| Formula | Symmetry | Method | C adsorption energy (BEEF-vdW) [eV] | BEEF-vdW-computed energy of adsorption for CH$_{3}$ [eV] | ΔE_C* − ΔE_CH$_{3}$* (BEEF-vdW) [eV] |
|---|---|---|---|---|---|
| ordered NiIn$_{0.5}$Ga$_{0.5}$ (0001) surface | P6$_{3}$/mmc, hexagonal | BEEF-vdW, on RPBE's structures | 2.12 | 0.57 | 1.54 |
| Ta$_{3}$Pt$_{3}$WSe$_{6}$S$_{8}$ (0001) surface | P$\bar{3}$, trigonal | BEEF-vdW, on RPBE's structures | 4.49 | 0.54 | 3.95 |